Crystal, Case, Functional, Remark, Nickel–arsenic distance for the 4 closest arsenic neighbors [Å]
ZB gallium(III) arsenide, "nickel at the gallium position (Ni(Ga)), neutral, 3 unpaired electrons", DFT (PBEsol), "from a small supercell, whose images affect the defect strongly", 2.32